{"formula": "amorphous indium gallium zinc oxide with an atomic ratio of In:Ga:Zn = 1:1:2", "case": "O atom (bonded to 1 In and 2 Zn; 2.90 Å from the defect) at an O vacancy (charge 0; the missing O was bonded to 2 Ga and 1 Zn; nearest metals Ga at 1.5 Å, Ga at 1.7 Å, Zn at 2.0 Å, Zn at 3.5 Å and Ga at 3.6 Å)", "xc": "LAK on r2SCAN geometries", "remark": "such values missed their lab check; a learned potential made the glass", "C_Q(¹⁷O) [MHz]": 3.28}
{"formula": "amorphous Ga-Zn oxide (Ga:Zn = 2:1)", "case": "O atom (bonded to 3 Ga; 3.22 Å from the defect) at an O vacancy (charge 0; the missing O was bonded to 2 Ga and 2 Zn; nearest metals Zn at 1.6 Å, Zn at 1.6 Å, Ga at 1.9 Å, Ga at 2.5 Å and Ga at 3.5 Å)", "xc": "LAK on r2SCAN geometries", "remark": "such values missed their lab check; a learned potential made the glass", "C_Q(¹⁷O) [MHz]": 4.77}